We ran LAK on r²SCAN geometries on an In atom (bonded to 6 O; 3.95 Å from the defect) at an O vacancy holding two H (charge 0; as two H on metals; the missing O was bonded to 2 In and 1 Ga; nearest metals In at 1.8 Å, In at 2.1 Å, Ga at 2.9 Å, In at 3.2 Å and In at 3.5 Å) in amorphous In-Ga-Zn oxide (In:Ga:Zn = 10:1:1) (remark: such values missed their lab check, which had only other elements; a learned potential made the glass) and found that its indium-115 quadrupolar coupling C_Q is -164 MHz.
We ran HSE06 on r²SCAN geometries on an In atom (bonded to 5 O at 2.07 to 2.24 Å) in amorphous In-Zn oxide (In:Zn = 1:1) (defect-free, quenched sample 6) (remark: such values missed their lab check, which had only other elements; a learned potential made the glass) and found that its indium-115 quadrupolar coupling C_Q is -177 MHz.
We ran DFT-r2SCAN on an In atom (bonded to 5 O at 2.07 to 2.20 Å) in amorphous indium-gallium oxide (2:1 In:Ga) (pristine structure from quench run 6) (remark: such values missed their lab check, which had only other elements; a learned potential made the glass) and found that its indium-115 quadrupolar coupling C_Q is 231 MHz and its electric field gradient asymmetry parameter is 0.57.
We ran LAK on r²SCAN geometries on an In atom (bonded to 4 O; 3.09 Å from the defect) at interstitial H (charge -1; as a hydroxyl; nearest metals Ga at 2.5 Å, In at 2.7 Å, Ga at 2.7 Å, In at 2.9 Å and Ga at 3.1 Å) in amorphous phase of In-Ga-Zn-O with 3:1:1 cation stoichiometry (remark: such values missed their lab check, which had only other elements; a learned potential made the glass; it may ionize in a larger cell; metals trap two of the electrons, and in HSE06 such forms are almost never as stable as charge +1; includes a lasting rearrangement of the glass) and found that its indium-115 quadrupolar coupling C_Q is 201 MHz.
When an In atom (neighbours O at 2.11, 2.14, 2.27, 2.28 and 2.37 Å; H at 1.84 Å; nearest metal Ga at 3.30 Å; 1.84 Å from the defect) at interstitial H (charge -1; as H on metal; nearest metals In at 1.8 Å, In at 2.1 Å, In at 2.8 Å, In at 2.9 Å and In at 3.5 Å) in amorphous indium-gallium oxide (3:1 In:Ga) is calculated with LAK on r²SCAN geometries (remark: such values missed their lab check, which had only other elements; a learned potential made the glass; usually not the lowest form at this charge; the sign means little, as η is near 1), the indium-115 quadrupolar coupling C_Q is 239 MHz and the electric field gradient asymmetry parameter is 0.92.
When an In atom (neighbours O at 2.07, 2.10, 2.14, 2.25 and 2.31 Å; nearest metal Ga at 3.28 Å; 3.21 Å from the defect) at an O vacancy (charge +2; the missing O was bonded to 3 In; nearest metals In at 2.7 Å, In at 2.7 Å, Ga at 2.8 Å, In at 2.9 Å and In at 3.2 Å) in amorphous indium-gallium oxide (1:1 In:Ga) is calculated with HSE06 on r²SCAN geometries (remark: such values missed their lab check, which had only other elements; a learned potential made the glass), the indium-115 quadrupolar coupling C_Q is 171 MHz and the electric field gradient asymmetry parameter is 0.18.
We ran HSE06 on r²SCAN geometries on an In atom (with a share of the trapped electrons; neighbours O at 2.12, 2.13, 2.23 and 2.34 Å; nearest metal In at 2.90 Å; 1.53 Å from the defect) at an O vacancy (charge 0; the missing O was bonded to 3 In; nearest metals In at 1.5 Å, In at 1.9 Å, In at 2.7 Å, In at 2.8 Å and Zn at 2.9 Å) in amorphous indium-zinc oxide (5:1 In:Zn) (remark: such values missed their lab check, which had only other elements; a learned potential made the glass; the sign means little, as η is near 1) and found that its indium-115 quadrupolar coupling C_Q is -146 MHz and its electric field gradient asymmetry parameter is 0.90.
We ran LAK on r²SCAN geometries on an In atom (bonded to 5 O; 2.74 Å from the defect) at interstitial H (charge -1; as a hydroxyl; nearest metals In at 2.6 Å, In at 2.7 Å, In at 2.9 Å, In at 3.2 Å and In at 3.2 Å) in In$_2$O$_3$ in the amorphous phase (remark: such values missed their lab check, which had only other elements; a learned potential made the glass; metals trap two of the electrons, and in HSE06 such forms are almost never as stable as charge +1; includes a lasting rearrangement of the glass) and found that its indium-115 quadrupolar coupling C_Q is -133 MHz.
We ran HSE06 on r²SCAN geometries on an In atom (bonded to 5 O at 2.04 to 2.18 Å) in amorphous indium-zinc oxide (1:2 In:Zn) (pristine structure from quench run 4) (remark: such values missed their lab check, which had only other elements; a learned potential made the glass) and found that its indium-115 quadrupolar coupling C_Q is 127 MHz.
We ran DFT-r2SCAN on an In atom (bonded to 6 O at 2.10 to 2.29 Å) in amorphous phase of In-Ga-Zn-O with 3:2:1 cation stoichiometry (pristine structure from quench run 3) (remark: such values missed their lab check, which had only other elements; a learned potential made the glass) and found that its indium-115 quadrupolar coupling C_Q is -170 MHz and its electric field gradient asymmetry parameter is 0.29.
When an In atom (bonded to 5 O at 2.06 to 2.24 Å) (the higher in coupling of 2 such) in amorphous In-Zn oxide (In:Zn = 2:1) (defect-free, quenched sample 8) is calculated with HSE06 on r²SCAN geometries (remark: such values missed their lab check, which had only other elements; a learned potential made the glass), the indium-115 quadrupolar coupling C_Q is 104 MHz.
When an In atom (bonded to 6 O; 3.57 Å from the defect) at an O vacancy holding one H (charge -1; as H on metal; the missing O was bonded to 2 Ga; nearest metals Ga at 1.9 Å, Ga at 2.3 Å, Zn at 2.6 Å, Ga at 2.9 Å and Zn at 3.0 Å) in amorphous phase of In-Ga-Zn-O with 1:4:1 cation stoichiometry is calculated with LAK on r²SCAN geometries (remark: such values missed their lab check, which had only other elements; a learned potential made the glass; metals trap two of the electrons, and in HSE06 such forms are almost never as stable as charge +1; the sign means little, as η is near 1), the indium-115 quadrupolar coupling C_Q is 103 MHz.